Simulation summary

According to r2SCAN+rVV10, the reaction Ta-O + HF → Ta-F + H-O of one molecule with one Ta-O bond in non-crystalline Ta2O5 (at one 2.01 Å bond picked for a low transition state, with the attacked Ta bonded to 5 O, and the leaving O to 3 Ta at angles of 100° and 141° to the bond, before the molecule comes) (remark: a learned potential made the glass) has a Bader charge on Ta at the site of attack of 2.91 e and a Bader charge of the leaving oxygen of -1.26 e. At the r2SCAN+rVV10 level, the reaction Ta-N + H2O → Ta-OH + H-N of one molecule with one Ta-N bond in non-crystalline Ta3N5 (at one 1.93 Å bond picked for a low transition state and for a low product, with the attacked Ta bonded to 6 N, and the leaving N to 2 Ta at an angle of 145° to the bond, before the molecule comes) (remark: a learned potential made the glass) shows a Bader charge on Ta at the site of attack of 2.58 e and a Bader charge of the leaving nitrogen of -1.31 e.